Q: What does HSE06+rVV10 on r2SCAN+rVV10 geometries give for Sb (single atom) / free-standing pristine 1L GaS (remark: the same calculation in r2SCAN+rVV10 missed its lab check)?
A: The E_ads at the most favorable site, referenced to the isolated atom, positive for binding is 0.22 eV and the relative energy of the permeation transition state (reference: isolated atom) is 2.30 eV.

Task: estimate the HSE06+rVV10 on r2SCAN+rVV10 geometries result for single Pb adatom on a free-standing pristine 1H-MoTe2 monolayer (remark: the same calculation in r2SCAN+rVV10 missed its lab check).
Answer: E_ads at the most favorable site, referenced to the isolated atom, positive for binding 1.19 eV and relative energy of the permeation transition state (reference: isolated atom) 1.63 eV

Q: What does HSE06+rVV10 on r2SCAN+rVV10 geometries give for single V atom on free-standing ML 1H-WS2 with an in-plane S divacancy, both vacancies in the top face at adjacent sites (remark: the same calculation in r2SCAN+rVV10 missed its lab check)?
A: The E_ads at the most favorable site, referenced to the isolated atom, positive for binding is 3.72 eV, the relative energy of the permeation transition state (reference: isolated atom) is -0.10 eV, the ΔE at the most stable site, relative to an adatom on the defect-free sheet is -2.20 eV and the transition-state energy for passing through the sheet, relative to an adatom on the pristine sheet is 1.42 eV.

Q: What does rev-vdW-DF2 on r2SCAN+rVV10 geometries give for single Zn atom on freestanding monolayer 1H-WS2 with an O_S substitutional defect in the upper face (remark: the same calculation in r2SCAN+rVV10 missed its lab check)?
A: The E_ads at the most favorable site, referenced to the isolated atom, positive for binding is 0.23 eV, the relative energy of the permeation transition state (reference: isolated atom) is 6.43 eV, the ΔE at the most stable site, relative to an adatom on the defect-free sheet is -0.09 eV and the transition-state energy for passing through the sheet, relative to an adatom on the pristine sheet is 6.58 eV.

Q: What does r2SCAN meta-GGA give for the Pt_Ni–Pt_Ni defect pair in NiSi (nickel monosilicide) in Pnma (MnP type structure, 96-site supercell) (remark: not checked against measurements)?
A: The maximum binding energy among the configurations examined (attraction positive) is -0.005 eV.

Q: What does RPBE on r2SCAN+rVV10 geometries give for single iron adatom on an unsupported perfect monolayer of h-BN (remark: the same calculation in r2SCAN+rVV10 missed its lab check)?
A: The E_ads at the most favorable site, referenced to the isolated atom, positive for binding is -0.15 eV and the relative energy of the permeation transition state (reference: isolated atom) is 4.75 eV.

Q: What does RPBE on r2SCAN+rVV10 geometries give for one gallium atom on an unsupported 1H-WS2 monolayer with a pair of sulfur vacancies stacked directly above one another in the two faces (remark: the same calculation in r2SCAN+rVV10 missed its lab check)?
A: The E_ads at the most favorable site, referenced to the isolated atom, positive for binding is 1.55 eV, the relative energy of the permeation transition state (reference: isolated atom) is 2.59 eV, the ΔE at the most stable site, relative to an adatom on the defect-free sheet is -1.25 eV and the transition-state energy for passing through the sheet, relative to an adatom on the pristine sheet is 2.89 eV.

Task: estimate the r2SCAN meta-GGA result for the In-Pt complex formed by replacing two Cu atoms with one In and one Pt in Cu (copper) in Fm-3m (108-site supercell) (remark: this method missed its lab check on indium's pairs in Cu and Ag).
Answer: maximum binding energy among the configurations examined (attraction positive) 0.036 eV